CoRu4Ti2W [C2/m] by r²SCAN => mean density of states in a window of roughly ±0.2 eV centred on EF 1.227 states/eV per atom
HfIr2Y [P4/mmm] by rev-vdW-DF2 => mean density of states in a window of roughly ±0.2 eV centred on EF 0.710 states/eV per atom, avg. Fermi velocity vF 4.334 10⁵ m/s
Au8Ag [I4/mmm], -0.5% uniaxial strain along [110] by r²SCAN => mean density of states in a window of roughly ±0.2 eV centred on EF 0.236 states/eV per atom
AgAl5CuPt [P4mm] by SCAN => mean density of states in a window of roughly ±0.2 eV centred on EF 0.282 states/eV per atom